Simulation summary

With PET-OMat-S (machine-learned potential), we obtain for the (11-20) face of rhombohedral Ga4BP5 (space group R3m) (slab thickness = 5.6 Å) a surface energy per unit area of 0.6 J m-2.

With SevenNet-0 (machine-learned potential), we obtain for the (110) face of cubic intermetallic ScRhCuAl (space group F-43m) (slab thickness = 13.1 Å) a surface energy per unit area of 1.2 J m-2.

With HSE06, we obtain for the (010) surface of Au3In5Sb (space group Imm2) (20.9 Å film) (remark: doubtful: it includes the strain energy of another functional's geometry) a surface energy per unit area of 0.6 J m-2.

With PET-OMat-S (machine-learned potential), we obtain for the (010) face of orthorhombic intermetallic Sr2Pb (space group Pnma) (slab thickness = 10.9 Å) a surface energy per unit area of 0.5 J m-2.

With optB88-vdW, we obtain for the (110) face of tetragonal intermetallic Pd5Ag (space group P4/mmm) (slab thickness = 11.7 Å) (remark: doubtful: it includes the strain energy of another functional's geometry) a surface energy per unit area of 1.6 J m-2.

With r²SCAN+D3(BJ), we obtain for the (10-10) surface of CaAg2Ga (space group R-3m) (5.2 Å film) a surface energy per unit area of 0.9 J m-2.

Calculations on the (110) face of tetragonal intermetallic Ca2MgAu (space group P4/mmm) (slab thickness = 5.1 Å) with PBEsol yield a surface energy per unit area of 0.6 J m-2.

Calculations on the (11-20) face of rhombohedral intermetallic Co4Pt2Cu (space group R-3m) (slab thickness = 3.9 Å) with PET-OMat-S (machine-learned potential) yield a surface energy per unit area of 2.1 J m-2.

With SG4, we obtain for the (010) face of orthorhombic intermetallic Sc6Cu5Zn (space group Cmmm) (slab thickness = 6.8 Å) (remark: doubtful: it includes the strain energy of another functional's geometry) a surface energy per unit area of 1.5 J m-2.

With PBEsol, we obtain for the (001) face of tetragonal intermetallic PtCu (space group I41/amd) (slab thickness = 9.5 Å) a surface energy per unit area of 2.1 J m-2.

Calculations on the (010) face of orthorhombic thallous fluoride (space group Pmmn) (slab thickness = 8.9 Å) with PBEsol yield a surface energy per unit area of 0.2 J m-2.

With PBEsol, we obtain for the (100) face of tetragonal intermetallic Hf5NbIn2 (space group I4/mmm) (slab thickness = 8.7 Å) a surface energy per unit area of 1.7 J m-2.

With PET-MAD-S 1.6 (machine-learned potential), we obtain for the (100) face of tetragonal In2Ga3Sb5 (indium gallium antimonide) (space group I-4m2) (slab thickness = 8.9 Å) a surface energy per unit area of 0.5 J m-2.

Calculations on the (001) face of monoclinic Y3Cu4Si2 (yttrium copper silicide) (space group C2/m) (slab thickness = 7.7 Å) with HSE06 (remark: doubtful: it includes the strain energy of another functional's geometry) yield a surface energy per unit area of 1.2 J m-2.

With MACE-MPA-0 (machine-learned potential), we obtain for the (110) surface of Zr5Ru4Ni (space group P4/mmm) (9.1 Å film) a surface energy per unit area of 1.7 J m-2.

Calculations on the (110) face of tetragonal intermetallic CrNi4 (space group I4/m) (slab thickness = 3.9 Å) with r2SCAN yield a surface energy per unit area of 2.9 J m-2.